Computed values

Task: estimate the DFT-PBEsol result for a neutral missing N atom in Ni3InN (Pm-3m, #221).
Answer: vacancy-induced change in total magnetic moment 0.00 μB

Q: What does r2SCAN+rVV10 give for MgPd6Sn (P4/mmm, #123)?
A: The net magnetic moment μ is 0.00 μB per atom.